Calculated properties

crystal & symmetry & case & theory & remark & result \\
\hline
NiScLiSi & F-43m, No. 216 & +2.4% biaxial strain in the (001) plane & PET-OMat-S (machine-learned potential) & - & volume 14 Å^3/atom \\
Sc₄S₃O₃ & C2, No. 5 & - & r²SCAN & without LO-TO splitting & top zone-centre optical mode 594 cm-1 \\
AlAgSc₂ & P4/mmm, No. 123 & - & GGA-PBEsol & - & (ρλ)_avg over directions 15.18 10⁻¹⁶ Ω m²; basal-plane ρλ 17.73 10⁻¹⁶ Ω m²; ρ × λ parallel to the c axis 11.78 10⁻¹⁶ Ω m²; ν_H 0.308; polycrystalline longitudinal elastic wave velocity v_l 5.288 km s⁻¹; transverse sound velocity v_t of the polycrystalline aggregate 2.785 km s⁻¹ \\
ordered BaZr₀.₅Ti₀.₅Se₃ & Fm-3m, No. 225 & - & MACE-MPA-0 (machine-learned potential) & - & formation enthalpy -1.5 eV per atom \\